Calculated properties

DFT-PBEsol predicts that La₂PtPdP₂ (P-6m2) ((0001) plane strained biaxially by +1%) has a cell volume per atom of 20.7 Å^3/atom.
vdW-DF-cx predicts that Ti₄AuC₂Sb (P-6m2) has a cell volume per atom of 14.1 Å^3/atom.
WC predicts that CdZnSnSe₄ (I-4) has a cell volume per atom of 26.5 Å^3/atom.
HSE03+SOC predicts that BaAu₂Bi₂ (P2₁/m) has a cell volume per atom of 29.0 Å^3/atom.
PET-OMAD-S (machine-learned potential) gives Mg2ScWS5O (P1) a cell volume per atom of 17.9 Å^3/atom.
DFT-PBEsol gives TiTa₂W₃N₆ (P3m1) a cell volume per atom of 10.2 Å^3/atom.
DFT-PBEsol predicts that Hf2Rh (I4/mcm) has a cell volume per atom of 18.9 Å^3/atom.
DFT-r2SCAN predicts that WCuAl₄ (I4/mmm) has a cell volume per atom of 17.6 Å^3/atom.